First-principles data

[PBEsol] Li2BaGeSe2S2 (space group Fmm2): min. optical phonon freq. at Γ (imag. as negative) = 69.01 cm-1, mean electronic dielectric constant ε∞ = 5.590, direction-averaged n(0) = 2.364
[HSE06] monoclinic zinc molybdate: min. optical phonon freq. at Γ (imag. as negative) = 81.08 cm-1
[PBEsol] Mg2ScCu3 (space group P4/mmm): min. optical phonon freq. at Γ (imag. as negative) = 100.0 cm-1
[r2SCAN] Sc2SbBi (space group P63/mmc), at 4 GPa: min. optical phonon freq. at Γ (imag. as negative) = 62.82 cm-1
[PBEsol] MoPdNi2Ge2 (space group P4mm), uniaxially strained by -1% along [001]: min. optical phonon freq. at Γ (imag. as negative) = 99.89 cm-1
[r2SCAN] Sr2AuO2Cl (space group R-3m), same cell size and shape as Sr2AuO2Br: min. optical phonon freq. at Γ (imag. as negative) = 48.79 cm-1, mean electronic dielectric constant ε∞ = 3.442, direction-averaged n(0) = 1.855, extraordinary minus ordinary refractive index = -0.019
[PET-OMat-S (machine-learned potential)] Ru2CuPtO8 (space group Immm): min. optical phonon freq. at Γ (imag. as negative) = 128.8 cm-1
[HSE06] dicobalt boride (space group I4/mcm), biaxially strained by -0.8% in the (001) plane: min. optical phonon freq. at Γ (imag. as negative) = -510.9 cm-1
[PBEsol] Ga4PSb3 (space group Cm), biaxially strained by -2.4% in the (001) plane: min. optical phonon freq. at Γ (imag. as negative) = 30.08 cm-1
[LDA] HfNbCN (space group P4/mmm): min. optical phonon freq. at Γ (imag. as negative) = 177.9 cm-1
[PBEsol] FePdNi4 (space group F-43m): min. optical phonon freq. at Γ (imag. as negative) = 47.02 cm-1
[PBEsol] AgSnSb (space group F-43m) (remark: doubtful): min. optical phonon freq. at Γ (imag. as negative) = 72.22 cm-1
[r2SCAN] CdSiN2 (space group R-3m): min. optical phonon freq. at Γ (imag. as negative) = 129.2 cm-1
[r2SCAN] NbW (space group Fd-3m), -3% [001] uniaxial strain, lateral dimensions fixed: min. optical phonon freq. at Γ (imag. as negative) = 177.2 cm-1
[HSE06] antifluorite dicalcium silicide: min. optical phonon freq. at Γ (imag. as negative) = 195.6 cm-1
[PET-OMat-S (machine-learned potential)] CoPdCu2In (space group P3m1), same cell size and shape as CoPdAu2In: min. optical phonon freq. at Γ (imag. as negative) = 62.74 cm-1
[HSE06] RuCoGa2 (space group P4/mmm): min. optical phonon freq. at Γ (imag. as negative) = 138.8 cm-1
[r2SCAN] CoNi3Mn2 (space group P2/m), same cell size and shape as CoNi3Al2: min. optical phonon freq. at Γ (imag. as negative) = 117.9 cm-1
[r2SCAN] Mg3BN3 (space group P63/mmc), +1.5% uniaxial strain along [1-100]: min. optical phonon freq. at Γ (imag. as negative) = 50.56 cm-1, mean electronic dielectric constant ε∞ = 3.843, direction-averaged n(0) = 1.960
[r2SCAN] TaNb4Mo (space group Cmmm), uniaxially strained by +1% along [100]: min. optical phonon freq. at Γ (imag. as negative) = 114.7 cm-1
[r2SCAN+D3(BJ)] In3Ga5Se5S3 (space group P3m1), at a pressure of 2 GPa: min. optical phonon freq. at Γ (imag. as negative) = 17.54 cm-1
[PET-OMat-S (machine-learned potential)] Rb2AuCl (space group Fm-3m): min. optical phonon freq. at Γ (imag. as negative) = 56.29 cm-1
[HSE06] NbNi2In (space group Fm-3m): min. optical phonon freq. at Γ (imag. as negative) = 138.6 cm-1
[MACE-MPA-0 (machine-learned potential)] Rb2SrCdCl6 (space group Fm-3m): min. optical phonon freq. at Γ (imag. as negative) = -43.63 cm-1